Simulation summary

Formula & Space group & System & Theory & Remark & Result \\
\hline
SiC & P63mc & single Shockley stacking fault (3,1) on (0001), 4H polytype, Zhdanov numbers counted towards the Si face, under 3% tensile strain along the plane's normal, counting the work against that constant stress & HSE06 on r²SCAN geometries & not checked against measurements & fault energy per unit area 12.5 mJ/m² \\
Ge (germanium) & Fd$\bar{3}$m & (111) CTB, under 3% compressive strain along the plane's normal, counting the work against that constant stress & LDA on r²SCAN geometries & not checked against measurements & fault energy per unit area 41.2 mJ/m² \\
TiAl (titanium monoaluminide) & P4/mmm & (111) CTB, under 2% tensile biaxial strain in the plane & r2SCAN meta-GGA & not checked against measurements; a lower, probably false magnetic state was set aside & fault energy per unit area 77.4 mJ/m² \\
Ir & Fm-3m & extrinsic stacking fault on (111) & LDA on r²SCAN geometries & not checked against measurements & fault energy per unit area 375 mJ/m² \\
GaP (gallium(III) phosphide) & F$\bar{4}$3m & (111) ISF & LDA on r²SCAN geometries & - & fault energy per unit area 41.2 mJ/m² \\
Ag (elemental silver) & Fm$\bar{3}$m & (111) CTB, under 3% tensile strain along the plane's normal, counting the work against that constant stress & r2SCAN meta-GGA & not checked against measurements & fault energy per unit area 5.7 mJ/m² \\
AlAs (aluminium arsenide) & F$\bar{4}$3m & (111) ISF & r2SCAN meta-GGA & - & fault energy per unit area 27.1 mJ/m²; unrelaxed fault energy 27.9 mJ/m² \\
Cd (cadmium metal) & P6$_{3}$/mmc & extrinsic SF on (0001) & PBEsol on r²SCAN geometries & not checked against measurements & fault energy per unit area 108 mJ/m² \\
InAs (indium(III) arsenide) & F$\bar{4}$3m & (111) CTB, a rotation twin, under 3% compressive strain along the plane's normal, counting the work against that constant stress & r2SCAN meta-GGA & not checked against measurements & fault energy per unit area 18.9 mJ/m² \\
I2 stacking fault on (0001) in a random wurtzite Zn0.917Mg0.083O alloy & - & without segregation & PBEsol on r²SCAN geometries & the same calculation in r2SCAN missed its lab check & fault energy 61.5 mJ/m² \\
Zr (zirconium) & P6$_{3}$/mmc & (0001) I3 (T2) stacking fault & RPBE on r²SCAN geometries & not checked against measurements & fault energy per unit area 323 mJ/m² \\
Au (gold) & Fm$\bar{3}$m & (111) CTB & r2SCAN meta-GGA & not checked against measurements & fault energy per unit area 15.0 mJ/m²; unrelaxed fault energy 17.3 mJ/m² \\
GaAs (gallium(III) arsenide) & F$\bar{4}$3m & (111) ISF, under 2% tensile biaxial strain in the plane & PBEsol on r²SCAN geometries & not checked against measurements & fault energy per unit area 62.6 mJ/m² \\
CdTe & F-43m & coherent twin boundary on (111), a rotation twin, under 2% compressive biaxial strain in the plane & HSE06 on r²SCAN geometries & not checked against measurements & fault energy per unit area 3.6 mJ/m² \\
AlSb (aluminium antimonide) & F$\bar{4}$3m & (111) CTB, a rotation twin, under 2% compressive biaxial strain in the plane & r2SCAN meta-GGA & not checked against measurements & fault energy per unit area 7.8 mJ/m² \\
GaSb (gallium(III) antimonide) & F$\bar{4}$3m & antiphase domain boundary on (110), with 2×10²⁰ free holes per cm³ & r2SCAN meta-GGA & not checked against measurements & fault energy per unit area 189 mJ/m² \\
ZnO (zinc(II) oxide) & P6$_{3}$mc & I$_{1}$ stacking fault on (0001), under 2% tensile biaxial strain in the plane & PBEsol on r²SCAN geometries & not checked against measurements & fault energy per unit area 41.2 mJ/m² \\
BP (boron monophosphide) & F$\bar{4}$3m & antiphase domain boundary on (110) & PBEsol on r²SCAN geometries & not checked against measurements & fault energy per unit area 533 mJ/m² \\
InSb (indium(III) antimonide) & F$\bar{4}$3m & (111) ISF, under 3% compressive strain along the plane's normal, counting the work against that constant stress & LDA on r²SCAN geometries & not checked against measurements & fault energy per unit area 46.1 mJ/m² \\
BAs (boron monoarsenide) & F$\bar{4}$3m & antiphase domain boundary on (112), mean of two inequivalent boundaries & PBEsol on r²SCAN geometries & not checked against measurements & fault energy per unit area 691 mJ/m² \\
InP (indium(III) phosphide) & F$\bar{4}$3m & antiphase domain boundary on (110), after sliding sideways from the ideal structure, with 10×10²⁰ free holes per cm³ & PBEsol on r²SCAN geometries & not checked against measurements & fault energy per unit area 271 mJ/m² \\
the intrinsic stacking fault on (111) in a random zinc-blende Cd0.75Mg0.25Te alloy & - & without segregation & r2SCAN meta-GGA & this method missed its lab check & fault energy 6.2 mJ/m² \\
Pd (palladium) & Fm$\bar{3}$m & (111) CTB, under 3% compressive strain along the plane's normal, counting the work against that constant stress & LDA on r²SCAN geometries & not checked against measurements & fault energy per unit area 106 mJ/m² \\
ZnSe (zinc(II) selenide) & F$\bar{4}$3m & antiphase domain boundary on (110), after sliding sideways from the ideal structure, under 3% compressive strain along the plane's normal, counting the work against that constant stress & PBEsol on r²SCAN geometries & not checked against measurements & fault energy per unit area 1799 mJ/m² \\
GaN & P63mc & I1 stacking fault on (0001) & PBEsol on r²SCAN geometries & not checked against measurements & fault energy per unit area 20.4 mJ/m² \\
ZnS (zinc(II) sulfide) & F$\bar{4}$3m & antiphase domain boundary on (110), after sliding sideways from the ideal structure, with 2×10²⁰ free holes per cm³ & LDA on r²SCAN geometries & not checked against measurements & fault energy per unit area 2304 mJ/m² \\
AlN (aluminium nitride) & P6$_{3}$mc & IDB* inversion domain boundary on (10$\bar{1}$0), with 2×10²⁰ free electrons per cm³ & PBEsol on r²SCAN geometries & not checked against measurements & fault energy per unit area 251 mJ/m² \\
BN (boron nitride) & F$\bar{4}$3m & (111) CTB, a rotation twin, under 2% tensile biaxial strain in the plane & PBEsol on r²SCAN geometries & not checked against measurements & fault energy per unit area 105 mJ/m² \\
Pt (platinum) & Fm$\bar{3}$m & hexagonal stacking band of 4 layers on (111), both faces together & PBEsol on r²SCAN geometries & not checked against measurements & fault energy per unit area 684 mJ/m² \\
CuBe & Pm$\bar{3}$m & antiphase domain boundary on (112), with a shift of 1/2[11-1] & RPBE on r²SCAN geometries & the same calculation in r2SCAN missed its lab check & fault energy per unit area 330 mJ/m² \\
Ti (titanium) & P6$_{3}$/mmc & (0001) I2 intrinsic stacking fault, under 2% compressive biaxial strain in the plane & PBEsol on r²SCAN geometries & not checked against measurements & fault energy per unit area 312 mJ/m² \\
InN (indium(III) nitride) & P6$_{3}$mc & (0001) I2 intrinsic stacking fault, with 10×10²⁰ free holes per cm³ & LDA on r²SCAN geometries & not checked against measurements & fault energy per unit area 66.8 mJ/m² \\